DFT results

zinc-blende beryllium selenide
functional: PET-OMat-S (machine-learned potential)
volume per atom: 17 A^3/atom

Ni2InBi (P4mm, #99), under an applied pressure of 4 GPa
functional: DFT (r2SCAN)
volume per atom: 17 A^3/atom